DFT results

## TiPd12 in Im-3, (310) surface
r2SCAN results
workfunction: 4.93 eV

## NbTaW2 in Fm-3m, (331)-oriented surface
r2SCAN results
workfunction: 4.36 eV

## Ni23Ge6Se4 in C222, (010) surface
r²SCAN+rVV10 results
workfunction: 4.64 eV

## NbO2 (niobium dioxide) in I41/amd, (101)-oriented surface
r2SCAN results
workfunction: 4.09 eV

## O2Ta2W3Zr2 in I4/mmm, (110)-oriented surface
r²SCAN+rVV10 results
workfunction: 4.29 eV

## B3CSc2 in P6/mmm, (20-21)-oriented surface
PBEsol results
workfunction: 3.84 eV

## Cu3Mg4Si2 in P312, (0001)-oriented surface
r2SCAN results
workfunction: 3.89 eV

## EuPt2Si2 in I4/mmm, (101)-oriented surface
r2SCAN results
workfunction: 2.95 eV

## Pt4Zr3 in R-3, (11-20)-oriented surface
r2SCAN results
workfunction: 4.09 eV

## Ga3Th in P63/mmc, (20-21)-oriented surface
r2SCAN results
workfunction: 3.96 eV

## N5V4 in I4/m, (100)-oriented surface
r2SCAN results
workfunction: 4.50 eV

## Pd2Se in Pnma, (301)-oriented surface
r2SCAN results
workfunction: 5.09 eV

## Al5Re3Sm4 in C2221, (110)-oriented surface
r2SCAN results
workfunction: 3.22 eV

## HfIr2O12Sr4Ta in P-1, (11-2)-oriented surface
r2SCAN results
workfunction: 4.72 eV

## Sc2InGa2 in P4/mbm, (210) surface
r2SCAN results
workfunction: 4.34 eV

## GePd2Si in Pmc21, (110)-oriented surface
r2SCAN results
workfunction: 4.71 eV

## Pt4CuBe2 in I4/mmm, (107) surface
r2SCAN results
workfunction: 5.31 eV

## B2FeW2 in Immm, (310)-oriented surface
r2SCAN results
workfunction: 4.77 eV

## AsW4 in P4/nmm, (001)-oriented surface
r2SCAN results
workfunction: 4.41 eV

## N6Ti3Zr2 in C2/m, (100)-oriented surface
r2SCAN results
workfunction: 3.24 eV

## Ag2N5Ta6 in P-3m1, (0001)-oriented surface
LDA results
workfunction: 4.62 eV

## orthorhombic Mn2B in Fddd, (101) surface
r2SCAN results
workfunction: 4.64 eV

## BaCuGa in C2/m, (001)-oriented surface
r2SCAN results
workfunction: 2.09 eV

## BGa3Nb2Zr3 in P63/mcm, (0001)-oriented surface
r2SCAN results
workfunction: 3.79 eV

## Lu4Pd3 in I4/mmm, (107)-oriented surface
r²SCAN+rVV10 results
workfunction: 3.47 eV

## B8HfHo2Sc in P6/mmm, (11-28)-oriented surface
PBEsol results
workfunction: 3.51 eV

## κ-AlCCo3 in Pm-3m, (310)-oriented surface
r2SCAN results
workfunction: 4.71 eV